formula & symmetry & theory & result \\
\hline
PbAc₂Br₈ & C2/m & r2SCAN+rVV10 & electron mass (along b) 0.57 m_e; electron mass (at 8° from the normal to the ab plane) 2.8 m_e; electron mass (at 8° from a) 8.9 m_e \\
CaZr(PO₄)₂ & Pnma & r2SCAN & mean Bader basin volume (Ca) 12.5 Å³; mean Bader basin volume (Zr) 9.9 Å³; mean Bader basin volume (P) 2.7 Å³; mean Bader basin volume (O) 15.7 Å³ \\
Cr(SO4)2Br & C2/m & r2SCAN+U+rVV10 & mean Bader basin volume (Cr) 7.2 Å³; mean Bader basin volume (S) 3.5 Å³; mean Bader basin volume (Br) 35.3 Å³; mean Bader basin volume (O) 14.4 Å³ \\
TbB₃O₆ (terbium metaborate) & Pbcn & r2SCAN & formation energy -2.98 eV per atom \\